Simulation summary

We ran DFT (PBE) on ZnRuFeGe in I4/mmm, tetragonal and found that its V/N is 13.3 Å³/atom.
When a neutral O vacancy (2-fold site) in BaPbZr2O6 in Pmm2 (30-atom cell, from the pure elements) is calculated with DFT (PBE), the E_form is 4.98 eV.
We ran MS2 on MoTaC2 in Imm2, orthorhombic and found that its density of states N(E) averaged over approximately EF ± 0.4 eV is 0.521 states/eV per atom.
When NiVP (110) in F-43m, cubic (slab thickness = 3.8 Å) is calculated with DFT (PBEsol) (remark: doubtful), the CBM depth below vacuum is 4.62 eV.
When In4P2AsSb in Cm, monoclinic is calculated with DFT (PBEsol), the E_f is -0.13 eV atom⁻¹.
We ran DFT (r2SCAN) on ZnMgO2 in Pm, monoclinic and found that its mean Zn–neighbor distance (4 nearest neighbors) is 1.981 angstrom.
When a neutral antimony-on-arsenic antisite (SbAs) in Ga2AsSb in P3m1, trigonal (36-atom cell, chemical potentials of the pure elements) is calculated with PET-MAD-S 1.6 (machine-learned potential), the E_form is 0.35 eV.
We ran hybrid DFT (HSE06) on ScSn2SbSe5 in P3m1 and found that its computed E_gap is 0.70 eV.